1. Zr₃V₂S₂Se₈ in P3m1, no. 156: optB88-vdW (remark: doubtful: it includes the strain energy of another functional's geometry) formation energy from the elements -1.1 eV per atom
2. GeSe, 2D sheet: HSE CBM depth below vacuum 3.2 eV
3. AgCuAl in P3m1, no. 156, at 6 GPa: GGA-PBEsol cell volume per atom 14 Å³ per atom
4. AgCuSn in P3m1, no. 156, on the lattice of AgCuAl: GGA-PBE (remark: doubtful) ⟨vF⟩ 10.55 10⁵ m/s
5. AlYO₃ in P3m1, no. 156: GGA-PBE average electron effective mass 0.39 mₑ
6. La2MnSnO6 in C2/m, +1% uniaxial strain along [100]: PET-OMat-S (machine-learned potential) cell volume per atom 14 Å³ per atom
7. CoNbO₄ in Cmmm, no. 65, at 15 GPa: GGA-PBEsol lattice parameter a 6.209 angstrom, unit cell dimension b 6.272 angstrom, unit-cell edge length c 2.933 angstrom, mass per unit volume 6.276 g/cc, mean nearest-neighbor separation 1.865 angstrom, minimum first-shell coordination distance d_min of Co 1.835 angstrom
8. CoPt₂NiSi₄ in Pm, no. 6: GGA-PBEsol formation energy from the elements -0.7 eV per atom